Au impurity in Cu at 410 °C and −1.5 GPa by VASP (PBE) (remark: positive pressure is hydrostatic tension) -> solute's relaxation volume 7.40 Å³, attempt frequency 2.25 THz, activation energy of the solute's diffusion 1.85 eV, log10 of the solute's D in cm²/s -15.96
In impurity in Ag at 400 °C and −0.5 GPa by VASP (PBE) (remark: positive pressure is hydrostatic tension) -> solute's relaxation volume 4.04 Å³, attempt frequency 1.70 THz, activation energy of the solute's diffusion 1.44 eV, log10 of the solute's D in cm²/s -12.53
Sb impurity in Ag at 400 °C and −1.4 GPa by our DFT code (LDA) (remark: positive pressure is hydrostatic tension) -> solute's relaxation volume 7.70 Å³, attempt frequency 2.33 THz, activation energy of the solute's diffusion 1.70 eV, log10 of the solute's D in cm²/s -14.72
Ta in Cu at 410 °C and −0.8 GPa by our DFT code (LDA) (remark: positive pressure is hydrostatic tension) -> solute's relaxation volume 8.17 Å³, attempt frequency 4.21 THz, activation energy of the solute's diffusion 2.03 eV, log10 of the solute's D in cm²/s -17.03